monoclinic ZrO2 (space group P21/c), C_{O}, charge +3, spin 1/2, on the O site with 3 Zr at a mean 2.09 Å, about C1 symmetry, nucleus: Zr with 6 O at 2.03 to 2.32 Å and 1 C at 2.48 Å, 2.48 Å from the atom with the most spin / HSE / quadrupolar coupling constant of ⁹¹Zr: -32.8 MHz / EFG asymmetry parameter η: 0.80 / ∫(ρ↑ − ρ↓) dV over the atom's Voronoi cell: 0.060 electrons / PAW-sphere s spin population of the atom: 0.010 electrons / integrated p spin density inside the atomic PAW sphere: 0.004 electrons / integrated d spin density inside the atomic PAW sphere: 0.036 electrons